DFT results

According to DFT (LDA), an α-In2Se3-type monolayer of GaInSeTe2 (Te-Ga-Se-In-Te from the bottom) (the polar form is the one with its fourfold metal below, in a form that is polar, but stacked as AbBaC, on its own relaxed lattice) (remark: not checked against measurements; the gap closes away from the polar form, so it's sensitive to the k-mesh) has a relative energy with respect to the polar structure of 24.36 meV per 5-atom cell. At the DFT (r2SCAN) level, an α-In2Se3-type In2Se2Te monolayer ordered Se-In-Te-In-Se upward (in a form with sixfold metals and the middle anion centred (AbCaB), on the polar form's lattice) (remark: not checked against measurements) shows a relative energy with respect to the polar structure of 64.90 meV per 5-atom cell. At the r²SCAN+rVV10 level, an α-In2Se3-type In2S2Se monolayer ordered S-In-Se-In-S upward (in a form that is polar, but stacked as AbBaC, on its own relaxed lattice) (remark: not checked against measurements) shows a relative energy with respect to the polar structure of 3.16 meV per 5-atom cell. According to HSE06 on r²SCAN+rVV10 geometries, a single quintuple layer of AlGaSe3 in the α-In2Se3 type with Se-Al-Se-Ga-Se atomic sheets from the bottom (the polar form is the one with its fourfold metal below, in a form with sixfold metals and the middle anion centred (AbCaB), on the polar form's lattice) (remark: not checked against measurements) has a relative energy with respect to the polar structure of 235.38 meV per 5-atom cell. According to HSE06 on r²SCAN+rVV10 geometries, an α-In2Se3-type monolayer of Ga2SeTe2 (Se-Ga-Te-Ga-Te from the bottom) (the polar form is the one with its fourfold metal below, in a form with sixfold metals and the middle anion centred (AbCaB), on the polar form's lattice) (remark: not checked against measurements; rough, as the gap is nearly or fully closed; the polar form is unstable) has a relative energy with respect to the polar structure of 408.88 meV per 5-atom cell. According to DFT (r2SCAN), an α-In2Se3-type Al2SeTe2 monolayer ordered Te-Al-Se-Al-Te upward (in a form that is polar, but stacked as AbBaC, on its own relaxed lattice) (remark: not checked against measurements) has a relative energy with respect to the polar structure of 14.20 meV per 5-atom cell. At the DFT (r2SCAN) level, an α-In2Se3-type monolayer of Ga2SSe2 (S-Ga-Se-Ga-Se from the bottom) (the polar form is the one with its fourfold metal below, in a form with sixfold metals and the middle anion centred (AbCaB), on its own relaxed lattice) (remark: not checked against measurements) shows a relative energy with respect to the polar structure of 412.39 meV per 5-atom cell. At the DFT (r2SCAN) level, an α-In2Se3-type Al2Se2Te monolayer ordered Se-Al-Te-Al-Se upward (in a form with sixfold metals and the middle anion off-centre, on the polar form's lattice) (remark: not checked against measurements) shows a relative energy with respect to the polar structure of 48.64 meV per 5-atom cell. According to DFT (LDA), α-In2Se3-type AlInS2Se monolayer, atomic planes S/Al/Se/In/S from bottom to top (the polar form is the one with its fourfold metal below, in a form with sixfold metals and the middle anion off-centre, on the polar form's lattice) (remark: not checked against measurements) has a relative energy with respect to the polar structure of -71.65 meV per 5-atom cell. At the DFT (PBEsol) level, an α-In2Se3-type Ga2S2Se monolayer ordered S-Ga-Se-Ga-S upward (in a form with sixfold metals and the middle anion centred (AbCaB), on its own relaxed lattice) (remark: not checked against measurements) shows a relative energy with respect to the polar structure of 175.90 meV per 5-atom cell. At the DFT (r2SCAN) level, a 2D In2S3 monolayer of the α-In2Se3 structure type (at +2% biaxial strain, in a form with sixfold metals and the middle anion off-centre, on the polar form's lattice) (remark: not checked against measurements) shows a relative energy with respect to the polar structure of 74.84 meV per 5-atom cell. At the r²SCAN+rVV10 level, an α-In2Se3-type Al2S2Se monolayer ordered S-Al-Se-Al-S upward (in a form with sixfold metals and the middle anion centred (AbCaB), on its own relaxed lattice) (remark: not checked against measurements) shows a relative energy with respect to the polar structure of 58.26 meV per 5-atom cell. According to HSE06 on r²SCAN+rVV10 geometries, α-In2Se3-type GaInSe2Te monolayer, atomic planes Se/Ga/Te/In/Se from bottom to top (the polar form is the one with its fourfold metal below, in a form with sixfold metals and the middle anion centred (AbCaB), on the polar form's lattice) (remark: not checked against measurements; rough, as the gap is nearly or fully closed) has a relative energy with respect to the polar structure of 364.53 meV per 5-atom cell.